Dy(10-10) (P63/mmc)/SrMg2Sb2(10-11) (P-3m1) by r2SCAN+rVV10 -> shortest interatomic distance across the interface 3.02 angstrom, dipole-induced potential shift at the interface 0.573 eV